Simulation summary

When AuSi31 [Cm] is calculated with DFT-r2SCAN, the density is 2.75 g/cm³, the energy above competing phases is 61 meV/atom, the cohesive energy is 4.57 eV/atom and the states at Fermi level is 0.13 per eV per atom. We ran r2SCAN+U on Pb2Bi2NiTi3O12 [P1] and found that its density is 7.71 g/cm³ and its energy above competing phases is 22 meV/atom. We ran DFT-r2SCAN on novgorodovaite (Ca2(C2O4)Cl2·2H2O) and found that its density is 2.43 g/cm³, its energy above competing phases is 2 meV/atom and its cohesive energy is 4.83 eV/atom. When ScRh4In3 [Im-3m] is calculated with DFT-r2SCAN, the density is 10.15 g/cm³, the energy above competing phases is 3 meV/atom, the cohesive energy is 4.85 eV/atom and the states at Fermi level is 0.44 per eV per atom. When Sc4Mn4Si7 [I4/mmm] is calculated with DFT-r2SCAN, the density is 4.41 g/cm³, the energy above competing phases is 16 meV/atom, the cohesive energy is 4.73 eV/atom and the states at Fermi level is 0.36 per eV per atom. Experimentally, it has a density of 4.44 g/cm³ (Zr4Co4Ge7 type, X-ray density, X-ray diffraction). We ran DFT-r2SCAN on Pr24Mg7Ti [P4/mmm] and found that its density is 5.76 g/cm³, its energy above competing phases is 61 meV/atom and its states at Fermi level is 1.17 per eV per atom. We ran DFT-r2SCAN on Ba7PbBi2O2 [I4/mmm] and found that its density is 6.27 g/cm³, its cohesive energy is 3.93 eV/atom and its states at Fermi level is 0.005 per eV per atom. When Sc2CS [R-3m] is calculated with r2SCAN+rVV10, the density is 3.67 g/cm³, the energy above competing phases is -64 meV/atom and the cohesive energy is 6.38 eV/atom. When PbLaO2Cl [I4mm] is calculated with r2SCAN+rVV10, the density is 6.78 g/cm³ and the cohesive energy is 5.49 eV/atom. We ran DFT-r2SCAN on Y5Ru2 [C2/c] and found that its density is 5.88 g/cm³, its energy above competing phases is -6 meV/atom, its cohesive energy is 5.06 eV/atom and its states at Fermi level is 0.77 per eV per atom. When FeSi4P4 [P1] is calculated with r2SCAN+rVV10, the density is 3.41 g/cm³, the energy above competing phases is -36 meV/atom and the cohesive energy is 4.55 eV/atom. When Zn2AuAlS4 [I-42m] is calculated with DFT-PBEsol, the density is 5.06 g/cm³ and the energy above competing phases is 76 meV/atom.